Simulation summary

With mBEEF, we obtain for neutral Fe on the Au site (Fe_Au) in Hf₅Fe₂Au (I4/mcm) (32-atom supercell, referenced to the pure elements) (remark: doubtful: it includes the strain energy of another functional's geometry) a formation enthalpy of 2.4 eV. Calculations on Ga4Al19InP12Sb12 (Cm) with HSE06 yield a theoretical largest energy gap near the Fermi level of 1.081 eV and a theoretical occupied-unoccupied gap of 1.081 eV. With r²SCAN+SOC, we obtain for W substituting for V (site 1 of 2) in Ta2NbV2N5 (P3m1) (1 in 8) an energy of substitution of 1.5 eV. With LDA, we obtain for a MgYAlGe₂(112̄0) slab (P3m1) (6.4 Å thick) (remark: doubtful: it includes the strain energy of another functional's geometry) an E_surf of 1.2 J/m2. Calculations on Ba incorporated on the Ti sublattice (Ba_Ti) in C15 TiCo₂ (Fd3̄m) (1 out of 8) with SevenNet-l3i5 (machine-learned potential) yield an energy of substitution of 3.7 eV. Calculations on a HfTi₃C₂N₂(112̄0) slab (R3m) (7.7 Å thick) with MACE-MPA-0 (machine-learned potential) yield an E_surf of 2.9 J/m2. With PBEsol, we obtain for NbCoPtAl (F222) a magnetization M of 0.3 μ_B/atom. With r²SCAN+D3(BJ), we obtain for Nb₂Sn₃S₆Se₄ (Cm) an a of 33.11 Å, a lattice parameter b of 3.642 Å, a cell parameter along the c axis of 5.932 Å, a ρ_calc of 4.876 g/cc, an average nearest-neighbor distance of 2.510 Å and a conventional unit-cell parameter β of 90.26 deg.